Simulation summary

An O atom (neighbours Ga at 1.78 Å (which has 5 O), Ga at 1.78 Å (4 O); 3.88 Å from the defect) at an O vacancy (charge 0; the missing O was bonded to 2 In and 2 Ga; nearest metals Ga at 1.0 Å, Ga at 2.2 Å, In at 2.2 Å, In at 2.8 Å and Ga at 3.2 Å) in amorphous In-Ga-O with In:Ga = 1:5 (1 eV broadening, energies calibrated against the measured ZnO peak) was studied in LAK with a full core hole on r²SCAN geometries (remark: not checked against measurements; a learned potential made the glass), where its O K-edge XANES peak height (absolute cross section, peak 1 of 3) equals 0.89 Mb, its peak absorption cross section at the oxygen K edge (2nd peak out of 3) equals 0.89 Mb and its O K-edge absorption cross section at the 3rd of 3 peaks equals 0.41 Mb.

An O atom (neighbours Ga at 1.85 Å (which has 4 O), Ga at 1.86 Å (4 O), In at 2.14 Å (5 O)) in low-density a-InGaZnO4 model with ρ = 5.24 g·cm⁻³ (quenched, defect-free, sample ID 7, 1 eV broadening applied, energy calibrant: measured ZnO peak) was studied in LAK with a full core hole on r²SCAN geometries (remark: not checked against measurements; a learned potential made the glass), where its O K-edge XANES peak height (absolute cross section, peak 1 of 3) equals 1.01 Mb, its peak absorption cross section at the oxygen K edge (2nd peak out of 3) equals 0.72 Mb and its O K-edge absorption cross section at the 3rd of 3 peaks equals 0.54 Mb.

Within LAK with a full core hole on r²SCAN geometries, an O atom (neighbours Zn at 1.89 Å (which has 2 O), Zn at 1.92 Å (4 O), Zn at 1.95 Å (4 O); 2.8 Å from the defect) at an O vacancy (charge 0; the missing O was bonded to 4 Zn; nearest metals Zn at 1.4 Å, Zn at 1.4 Å, Zn at 1.7 Å, Zn at 3.1 Å and Zn at 3.4 Å) in amorphous Ga-Zn-O with Ga:Zn = 1:2 (1 eV broadening, energies calibrated against the measured ZnO peak) (remark: not checked against measurements; a learned potential made the glass) is found to have an O K-edge XANES peak height (absolute cross section, peak 1 of 3) of 0.87 Mb, a peak absorption cross section at the oxygen K edge (2nd peak out of 3) of 0.93 Mb and an O K-edge absorption cross section at the 3rd of 3 peaks of 0.49 Mb.

Within r²SCAN with a full core hole, an O atom (of a hydroxyl; neighbours Ga at 1.88 Å (which has 5 O), In at 2.21 Å (6 O); H at 0.971 Å; 0.97 Å from the defect) at interstitial H (charge +1; as a hydroxyl; nearest metals Ga at 2.4 Å, In at 2.4 Å, Zn at 2.5 Å, Ga at 2.6 Å and Ga at 2.9 Å) in amorphous phase of In-Ga-Zn-O with 2:3:1 cation stoichiometry (1 eV broadening, energies calibrated against the measured ZnO peak) (remark: not checked against measurements; a learned potential made the glass) is found to have an O K-edge XANES peak height (absolute cross section, peak 1 of 3) of 1.48 Mb, a peak absorption cross section at the oxygen K edge (2nd peak out of 3) of 0.98 Mb and an O K-edge absorption cross section at the 3rd of 3 peaks of 0.56 Mb.